Computed values

crystal  symmetry  case  theory  remark  result
Y2PtGa2  C2/m  -  r²SCAN  -  density of states N(E) averaged over approximately EF ± 0.2 eV 0.529 states/eV per atom
VMo  -  (001)-oriented slab, thickness ≈ 12 Å, indexed as {100} in the underlying cubic cell  r²SCAN  -  density of states N(E) averaged over approximately EF ± 0.2 eV 1.191 states/eV per atom
B4NP2As(010)  Cm  4.6 Å thick film  GGA-PBEsol  -  density of states N(E) averaged over approximately EF ± 0.2 eV 0.327 states/eV per atom
Hf6AlN(11-20)  R-3  8.3 Å thick film  GGA-PBEsol  -  density of states N(E) averaged over approximately EF ± 0.2 eV 0.967 states/eV per atom
MgPt2Si2(010)  C2/m  10.3 Å thick film  r²SCAN  -  density of states N(E) averaged over approximately EF ± 0.2 eV 0.364 states/eV per atom
Ba6Mg2In(100)  Fmmm  12.1 Å thick film  SG4  -  density of states N(E) averaged over approximately EF ± 0.2 eV 1.156 states/eV per atom
BaCu4P2  C2/m  (110) surface, 7.6 Å film  HSEsol+SOC  -  density of states N(E) averaged over approximately EF ± 0.2 eV 0.217 states/eV per atom
BaMg3(110)  Fm-3m  16.5 Å thick film  HSE06  -  density of states N(E) averaged over approximately EF ± 0.2 eV 0.634 states/eV per atom
Pt8PdAl2  C2/m  (001) surface, 11.9 Å film  r²SCAN  -  density of states N(E) averaged over approximately EF ± 0.2 eV 0.786 states/eV per atom
NbNi2  -  (001)-oriented slab, approximately 11 Å thick, indexed in the ordered unit cell, with V on the outermost Nb sites  GGA-PBEsol  -  density of states N(E) averaged over approximately EF ± 0.2 eV 0.816 states/eV per atom
SrMgPd2  R-3m  -  LDA  -  density of states N(E) averaged over approximately EF ± 0.2 eV 0.408 states/eV per atom; ⟨vF⟩ 5.923 10⁵ m/s
TiMoReS6  Cm  -  r2SCAN+D3(BJ)  -  density of states N(E) averaged over approximately EF ± 0.2 eV 0.172 states/eV per atom
AgCu9(100)  C2/m  8.1 Å thick film  r2SCAN+D4  doubtful  density of states N(E) averaged over approximately EF ± 0.2 eV 0.359 states/eV per atom
ordered Hf0.5Zr0.5B2(11-20)  P6/mmm  9.4 Å thick film  BEEF-vdW  -  density of states N(E) averaged over approximately EF ± 0.2 eV 0.458 states/eV per atom
PdNi5(10-10)  P-62m  15.1 Å thick film  GGA-PBEsol  -  density of states N(E) averaged over approximately EF ± 0.2 eV 1.823 states/eV per atom; spin polarization ratio near the Fermi energy -84.72 %; largest local magnetic moment (spin contribution) 0.802 Bohr magnetons
MgZrSb  -  (001)-oriented slab, approximately 7 Å thick, indexed in the ordered unit cell, with Lu on the outermost Mg sites  WC  -  density of states N(E) averaged over approximately EF ± 0.2 eV 0.983 states/eV per atom
PdNi2Al3  P4/mmm  -  LDA  -  density of states N(E) averaged over approximately EF ± 0.2 eV 0.389 states/eV per atom
MgZrPtAg(110)  F-43m  4.6 Å thick film  mBEEF  -  density of states N(E) averaged over approximately EF ± 0.2 eV 0.843 states/eV per atom
WRh(110)  P4/mmm  9.7 Å thick film  MS-PBEl  -  density of states N(E) averaged over approximately EF ± 0.2 eV 0.805 states/eV per atom
Ca2Pd2Cu  Immm  (100) surface, 8.5 Å film  HSE06  -  density of states N(E) averaged over approximately EF ± 0.2 eV 0.251 states/eV per atom
La2Pd2In  P4/mbm  (100) surface, 11.7 Å film  r2SCAN+SOC  -  density of states N(E) averaged over approximately EF ± 0.2 eV 0.658 states/eV per atom
MnFe6Al5  -  (010)-oriented slab, approx. thickness: 12 Å, orientation: {110} (parent cubic basis), substitution: Sn for outermost Al  r²SCAN  -  density of states N(E) averaged over approximately EF ± 0.2 eV 0.883 states/eV per atom; spin polarization ratio near the Fermi energy -33.63 %; largest local magnetic moment (spin contribution) 2.821 Bohr magnetons
Fe4ZnGa(010)  C2/m  6.0 Å thick film  GGA-PBEsol  -  density of states N(E) averaged over approximately EF ± 0.2 eV 0.778 states/eV per atom; spin polarization ratio near the Fermi energy -28.17 %; largest local magnetic moment (spin contribution) 2.522 Bohr magnetons
Sc2NiAl  P4/mmm  -  LDA  -  density of states N(E) averaged over approximately EF ± 0.2 eV 0.625 states/eV per atom; ⟨vF⟩ 3.483 10⁵ m/s
BaPdZn2  Cmcm  -  LDA  -  density of states N(E) averaged over approximately EF ± 0.2 eV 0.479 states/eV per atom
Ag6Al(11-20)  R-3  11.3 Å thick film  r²SCAN  -  density of states N(E) averaged over approximately EF ± 0.2 eV 0.302 states/eV per atom
Ta2VFe(110)  P4/mmm  8.7 Å thick film  MGGAC  -  density of states N(E) averaged over approximately EF ± 0.2 eV 0.878 states/eV per atom; spin polarization ratio near the Fermi energy -13.64 %; largest local magnetic moment (spin contribution) 1.745 Bohr magnetons
NbWTe4  Cm  2D sheet, number of layers: 1  r2SCAN+rVV10  -  density of states N(E) averaged over approximately EF ± 0.2 eV 0.615 states/eV per atom
Cu3Si2(10-11)  R-3m  6.9 Å thick film  r²SCAN  -  density of states N(E) averaged over approximately EF ± 0.2 eV 0.318 states/eV per atom
MnCo(100)  Pmma  11.6 Å thick film  HSE06  -  density of states N(E) averaged over approximately EF ± 0.2 eV 0.640 states/eV per atom
AuAg4In  Cmmm  (100) surface, 6.1 Å film  HSE06  doubtful  density of states N(E) averaged over approximately EF ± 0.2 eV 0.244 states/eV per atom
Ba3CaMg  Cmcm  -  r²SCAN  -  density of states N(E) averaged over approximately EF ± 0.2 eV 1.437 states/eV per atom